AlB2-type scandium diboride in P6/mmm, manganese at the scandium position, 1-in-8 replacement by hybrid DFT (HSE06) (remark: doubtful: it includes the strain energy of another functional's geometry) => ΔE$_{sub}$ 2.2 eV
tetragonal Ca$_4$MgAg$_5$ in P4/mmm, tin at the magnesium position, 1-in-4 replacement by DFT (LDA) (remark: doubtful: it includes the strain energy of another functional's geometry) => ΔE$_{sub}$ 0.2 eV
tetragonal Nb$_3$Au$_2$ in I4/mmm, titanium at the niobium position (next to 2 Au and 12 Nb), 1-in-15 replacement by MS2 (remark: doubtful: it includes the strain energy of another functional's geometry) => ΔE$_{sub}$ 0.1 eV
monoclinic CdHg$_2$STe$_2$ in Cm, zinc at the cadmium position, 1-in-6 replacement by WC (remark: doubtful: it includes the strain energy of another functional's geometry) => ΔE$_{sub}$ 0.0 eV
monoclinic Ba$_2$GeSe$_4$ in P2$_1$/m, lead at the germanium position, 1-in-4 replacement by DFT (LDA) (remark: doubtful: it includes the strain energy of another functional's geometry) => ΔE$_{sub}$ 1.2 eV
B11 TiAu, cadmium at the gold position, 1-in-16 replacement by DFT (r2SCAN) => ΔE$_{sub}$ 0.8 eV
Cs2Li3At5 in C2/m, Pb substituting for Li (6-fold site), 1 in 9 by r2SCAN+rVV10 (remark: doubtful: it includes the strain energy of another functional's geometry) => ΔE$_{sub}$ 2.5 eV
hexagonal Hf$_5$AgSn$_3$ in P6$_3$/mcm, yttrium at the hafnium position (7-fold site), 1-in-20 replacement by PET-OMat-S (machine-learned potential) => ΔE$_{sub}$ -0.4 eV
La2GaAl5 in Amm2, Cd substituting for Ga, 1 in 4 by DFT (PBEsol) => ΔE$_{sub}$ 0.7 eV
ZrSnS3Se in P3m1, La substituting for Zr (site 2 of 2), 1 in 6 by SevenNet-0+D3(BJ) (machine-learned potential) => ΔE$_{sub}$ -0.2 eV
triclinic InAl$_3$B$_2$As$_6$ in P1, lead at the aluminum position (site 2 of 3), 1-in-6 replacement by DFT (PBEsol) => ΔE$_{sub}$ 2.0 eV
hexagonal V$_2$MoB$_6$ in P6/mmm, tungsten at the vanadium position, 1-in-6 replacement by mBEEF (remark: doubtful: it includes the strain energy of another functional's geometry) => ΔE$_{sub}$ 2.1 eV
La2GeI2, Se substituting for I in a sheet, 1 in 14 by hybrid DFT (HSE06) (remark: doubtful: it includes the strain energy of another functional's geometry) => ΔE$_{sub}$ 0.7 eV
cubic HfIrCu$_4$ in F-43m, scandium at the hafnium position, 1-in-4 replacement by hybrid DFT (HSE06) (remark: doubtful: it includes the strain energy of another functional's geometry) => ΔE$_{sub}$ 0.2 eV
trigonal Ba$_3$Hf$_2$ZrO$_9$ in P-3m1, tantalum at the hafnium position, 1-in-6 replacement by BEEF-vdW (remark: doubtful: it includes the strain energy of another functional's geometry) => ΔE$_{sub}$ 3.0 eV
Ba5Au2O8 in I4/mmm, Co substituting for Au, 1 in 4 by DFT (r2SCAN) => ΔE$_{sub}$ -0.9 eV